Simulation summary

| Crystal | Space group | System | Functional | Remark | Result |
|---|---|---|---|---|---|
| AcN | #186 | - | PBEsol | - | electronic density of states near the Fermi level (within about 0.2 eV) 0.073 states/eV per atom |
| LiFeNb2O6 | #25 | under 8 GPa | PBEsol | - | electronic density of states near the Fermi level (within about 0.2 eV) 0.393 states/eV per atom; spin polarisation of the electronic states near the Fermi level -88.02 %; maximum spin magnetic moment on a single atom 3.182 Bohr magnetons |
| FeB-type TiSi | - | +2% axial strain along [001] at fixed cross-section | PBEsol | - | electronic density of states near the Fermi level (within about 0.2 eV) 0.322 states/eV per atom; E(ε) − E(0) 5.468 meV atom⁻¹; applied uniaxial stress (σ > 0 for tension) 6.101 GPa |
| Ti2CuAl | #65 | under 6 GPa | r²SCAN | - | electronic density of states near the Fermi level (within about 0.2 eV) 0.896 states/eV per atom; mean Fermi velocity ⟨vF⟩ 3.275 10⁵ m/s |
| InAl3C3 | #187 | +1% axial strain in the [0001] direction | LDA | - | electronic density of states near the Fermi level (within about 0.2 eV) 0.278 states/eV per atom |
| MoCrNi2 | #123 | under biaxial strain of +2.4% in the (001) plane | PBE | doubtful | electronic density of states near the Fermi level (within about 0.2 eV) 1.228 states/eV per atom; mean Fermi velocity ⟨vF⟩ 2.947 10⁵ m/s; E(ε) − E(0) 13.97 meV atom⁻¹; avg. in-plane stress (+ = tension) 7.356 GPa |
| Li2RhAl | #216 | +3.6% axial strain in the [110] direction | PBE | - | electronic density of states near the Fermi level (within about 0.2 eV) 0.340 states/eV per atom; mean Fermi velocity ⟨vF⟩ 7.552 10⁵ m/s |
| Li2FeCoO4 | #119 | - | r²SCAN | - | electronic density of states near the Fermi level (within about 0.2 eV) 0.236 states/eV per atom; spin polarisation of the electronic states near the Fermi level 63.52 %; maximum spin magnetic moment on a single atom 3.459 Bohr magnetons |
| Zr3MoSi4 | #6 | constrained to the Ti3MoSi4 lattice | PBEsol | - | electronic density of states near the Fermi level (within about 0.2 eV) 0.510 states/eV per atom |
| RuTi | #221 | constrained to the RuAl lattice | PBEsol | - | electronic density of states near the Fermi level (within about 0.2 eV) 0.253 states/eV per atom; mean Fermi velocity ⟨vF⟩ 7.898 10⁵ m/s |
| TaRu2 | #227 | - | rev-vdW-DF2 | - | electronic density of states near the Fermi level (within about 0.2 eV) 1.225 states/eV per atom |
| Pt2Cu3 | P63/mmc | - | rVV10 | - | electronic density of states near the Fermi level (within about 0.2 eV) 1.011 states/eV per atom |